Simulation summary

CaBiO2Br in I4mm by optB86b-vdW => V/N 19 Å³/atom
PbLu2Se4 in I-4m2 by HSE06 hybrid DFT => theoretical bandgap energy 1.8 eV
CsCl-type CdS by DFT (PBE) => net magnetization 0.0 μ_B/atom
SrRu2Ge2 in P4/nmm by r2SCAN meta-GGA => V/N 19 Å³/atom
Ti4P3 in I-43d by DFT (PBE) => volumetric mass density 4.62 g/cm³, ΔE vs. competing phases 21 meV/atom, cohesion energy 5.69 eV/atom, total DOS at the Fermi energy 0.67 per eV per atom; vs experimental value: density = 4.615 g/cm³ (X-ray)
rocksalt LaSe in Fm3̄m, cubic by the RPA on formation and cohesion (on PBEsol's orbitals) => compound formation energy from RPA total energies -2.09 eV/atom; vs experimental value: formation enthalpy = -2.0651 eV/atom (298 K)
K₂La₂ZnS₅ in P3m1, trigonal by r2SCAN+rVV10 => net magnetization 0.0 μ_B/atom
LiCr₂F₆ in P1, triclinic by r2SCAN+U => net magnetization 0.8 μ_B/atom
Ta₄Mn₂Zn₁₃ in P4mm, tetragonal by r2SCAN meta-GGA => theoretical bandgap energy 0.0 eV
MgVO₂ in R3̄m, rhombohedral by constrained RPA (on PBEsol's bands without spin) => cRPA Hubbard U for the frontier d bands 4.2 eV, cRPA Hund's coupling J for the frontier d bands 0.45 eV, frontier d-band interaction-to-bandwidth ratio U/W (cRPA) 1.41, ratio of the intersite electron-transfer energy cost to the hopping-induced orbital broadening 1.61
TlCuS in P4/nmm by Slack's formula on r2SCAN's elastic constants => κL (Slack, 300 K) 0.5 W m-1 K-1
FeGaIrO₆ in Cmmm, orthorhombic by r2SCAN+U => theoretical bandgap energy 0.0 eV